Q: What does optB88-vdW give for the (1 0 0) facet of Y2SiS in I4_1/amd (11.2 Å film) (remark: doubtful: it includes the strain energy of another functional's geometry)?
A: The surface energy is 1.0 J/m².

Q: What does r2SCAN+SOC give for the (11-20) facet of LiLuTe2 in R-3m (10.5 Å film) (remark: doubtful: it includes the strain energy of another functional's geometry)?
A: The surface energy is 0.7 J/m².

Q: What does HSE give for the (11-20) facet of V4N2PAs in P-6m2 (6.0 Å film) (remark: doubtful: it includes the strain energy of another functional's geometry)?
A: The surface energy is 1.6 J/m².

Q: What does PET-OMat-S (machine-learned potential) give for the (10-10) facet of Ti2CoGa3 in P6_3/mmc (8.7 Å film)?
A: The surface energy is 1.3 J/m².

Task: estimate the EAM (force field) result for the (11-20) facet of Co4Pd2Ni in R3m (3.9 Å film).
Answer: surface energy 2.0 J/m²

Q: What does HSE give for the (11-20) surface of CaNi2Ga in P63/mmc (10.2 Å film) (remark: doubtful: it includes the strain energy of another functional's geometry)?
A: The surface energy is 1.3 J/m².

Q: What does PET-MAD-S 1.6 (machine-learned potential) give for the (11-20) facet of TiNb3CN3 in R3m (7.7 Å film)?
A: The surface energy is 2.7 J/m².

Task: estimate the GGA-PBEsol result for the (1 1 0) facet of Pt3PdNi4 in P4mm (9.5 Å film).
Answer: surface energy 2.4 J/m²

Task: estimate the rSCAN result for the (1 0 1) facet of RbSrSb in P4/nmm (9.3 Å film) (remark: doubtful: it includes the strain energy of another functional's geometry).
Answer: surface energy 0.3 J/m²

Q: What does PET-OMAD-S (machine-learned potential) give for the (0 1 0) facet of ScInGa2N4 in C2/m (6.3 Å film)?
A: The surface energy is 1.7 J/m².

Q: What does r²SCAN give for the (10-10) facet of MgGdAg in P-62m (6.6 Å film) (remark: not the ground state; doubtful: the cell's symmetry or starting geometry may have kept it from a lower structure)?
A: The surface energy is 1.4 J/m².

Task: estimate the LDA result for the (1 0 0) facet of Na2CdTiO4 in I-4 (5.1 Å film) (remark: doubtful: it includes the strain energy of another functional's geometry).
Answer: surface energy 0.8 J/m²